| Crystal | Space group | Case | Theory | Remark | Result |
|---|---|---|---|---|---|
| CrMoRu6Al4 | Amm2 | - | r2SCAN meta-GGA | - | average nearest-neighbor distance around Mo (CN = 8) 2.603 Å |
| Ca2MnSbO6 | C2/m | neutral O vacancy (3-fold site), 40-atom cell | GGA-PBEsol | not the ground state | total spin moment per cell 16 μB; maximum local spin moment 3.285 μB |
| trigonal NbMo$_{3}$Cu$_{2}$Al$_{6}$ | No. 156 | - | PET-OMat-S (machine-learned potential) | - | v$_{t}$ (polycrystal) 3.740 km s⁻¹; Debye temperature from elastic wave velocities 506.6 K |
| monoclinic Ba$_{3}$Mg$_{2}$As$_{4}$ | No. 12 | rubidium-for-barium substitution (Rb$_\text{Ba}$) (6-fold site), 1/12 substitution | optB88-vdW | doubtful: it includes the strain energy of another functional's geometry | ΔE$_{sub}$ 1.7 eV |
| monoclinic Ba$_{2}$ZnAsSb | No. 11 | (100) slab, d$_{slab}$ = 14.9 Å | HSE06 hybrid DFT | - | IP 3.3 eV |
| Ru2BiO6 | P-31m | - | r2SCAN meta-GGA | - | lattice parameter along the a axis 5.236 Å; c 4.753 Å; calculated density 7.464 g cm⁻³; average nearest-neighbour interatomic distance 1.999 Å; shortest nearest-neighbor distance 1.954 Å |
| LaRh2SbAs | P4/nmm | (100) surface, 4.4 Å film | r2SCAN meta-GGA | - | average nearest-neighbour interatomic distance 2.530 Å; slab thickness between the outermost nuclei 3.144 Å; shortest nearest-neighbor distance 2.365 Å |
| orthorhombic InMnTiS$_{3}$ | No. 63 | - | GGA-PBEsol | not the ground state | near-Fermi-level density of states (DOS, window half-width ≈ 0.4 eV) 0.552 states/eV per atom; spin polarization near E$_{F}$ -31.43 %; maximum local spin moment 2.678 μB |